First-principles data

Q: What does DFT (PBEsol) give for monoclinic Mg2 O7 Zn5 (Cm) (ε_biax = -2.4% in the (001) plane)?
A: The mean atomic volume is 11.5 Å^3/atom.

Q: What does DFT (PBE) give for orthorhombic Mg2 Sc1 V1 (Pmmm) (AFM, alternating (001) planes)?
A: The mean atomic volume is 20.7 Å^3/atom.

Q: What does DFT (PBEsol) give for monoclinic ordered In₀.₆Ga₀.₄Sb (Cm) (-2.4% [100] uniaxial strain)?
A: The mean atomic volume is 31.7 Å^3/atom.

Task: estimate the SevenNet-0 (machine-learned potential) result for ScBN2 (Amm2).
Answer: mean atomic volume 9.7 Å^3/atom